Computed values

gaseous GeCl2(NMe2), name: dichloro(dimethylamido)germanium; ωB97M-V//ωB97X-D3(BJ) (remark: not checked against measurements); adiabatic ionization energy: 7.37 eV; vertical electron affinity: 2.14 eV; adiabatic electron affinity: 3.10 eV; anion vertical detachment energy: 3.93 eV
gaseous GaH2Me, name: dihydrido(methyl)gallium; CCSD(T)//ωB97X-D3(BJ) (remark: not checked against measurements); adiabatic ionization energy: 9.39 eV; adiabatic electron affinity: 0.10 eV; anion vertical detachment energy: 0.73 eV
gaseous PtI, name: platinum monoiodide; r²SCAN-D4//ωB97X-D3(BJ) (remark: not checked against measurements; includes a large, rough spin-orbit shift; the ion may have a lower form); adiabatic ionization energy: 8.59 eV
gaseous ZnMe(CH2SiMe3), name: methyl(trimethylsilylmethyl)zinc; PBE0-D3(BJ)//ωB97X-D3(BJ) (remark: not checked against measurements); adiabatic ionization energy: 8.21 eV
gaseous RuBr3, name: ruthenium tribromide; PBE0-D3(BJ)//ωB97X-D3(BJ) (remark: not checked against measurements; a ground state's spin is unsure); adiabatic ionization energy: 9.06 eV
gaseous Ta(NMe2)2, name: bis(dimethylamido)tantalum; B2GP-PLYP-D3(BJ)//ωB97X-D3(BJ) (remark: not checked against measurements; a ground state's spin is unsure); adiabatic ionization energy: 5.71 eV
gaseous FeCpMe(CO), name: carbonyl(cyclopentadienyl)(methyl)iron; PBE0-D3(BJ)//ωB97X-D3(BJ) (remark: not checked against measurements; a ground state's spin is unsure); adiabatic ionization energy: 7.07 eV
gaseous Rh(C2H4)(CO), name: carbonyl(ethylene)rhodium; r²SCAN-D4//ωB97X-D3(BJ) (remark: not checked against measurements; a ground state's spin is unsure); adiabatic ionization energy: 7.30 eV
gaseous PtO(OH), name: hydroxooxoplatinum; ωB97M-V//ωB97X-D3(BJ) (remark: not checked against measurements; unsure, as CCSD(T) disagrees; the double hybrid and the other functionals disagree); adiabatic ionization energy: 9.95 eV
gaseous BMe(NHMe), name: methyl(methylamido)boron; ωB97M-V//ωB97X-D3(BJ) (remark: not checked against measurements); adiabatic ionization energy: 5.73 eV
gaseous CH3Si(CH)(CH3)2; ωB97M-V//ωB97X-D3(BJ) (remark: not checked against measurements); adiabatic ionization energy (the cation is rearranged): 5.71 eV
gaseous SnCpCl2, name: dichloro(cyclopentadienyl)tin; ωB97M-V//ωB97X-D3(BJ) (remark: not checked against measurements); adiabatic ionization energy: 7.38 eV
gaseous CH2Br2, name: dibromomethane; CCSD(T)//ωB97X-D3(BJ) (remark: not checked against measurements); adiabatic ionization energy (the cation is rearranged): 10.16 eV; adiabatic electron affinity (the anion is in loosely held pieces): 0.89 eV; anion vertical detachment energy (the anion is in loosely held pieces): 3.64 eV
gaseous ReMe3, name: trimethylrhenium; r²SCAN-D4//ωB97X-D3(BJ) (remark: not checked against measurements); adiabatic ionization energy: 6.34 eV; vertical electron affinity: 0.18 eV; adiabatic electron affinity: 0.31 eV; anion vertical detachment energy: 0.97 eV
gaseous Ru(iPrCp)2, name: bis(isopropylcyclopentadienyl)ruthenium; r²SCAN-D4//ωB97X-D3(BJ) (remark: not checked against measurements); adiabatic ionization energy: 6.82 eV
gaseous Ir(CO)(PH3), name: carbonyl(phosphine)iridium; B2GP-PLYP-D3(BJ)//ωB97X-D3(BJ) (remark: not checked against measurements; includes a large, rough spin-orbit shift); adiabatic ionization energy: 7.61 eV; vertical electron affinity: 1.04 eV; adiabatic electron affinity: 1.49 eV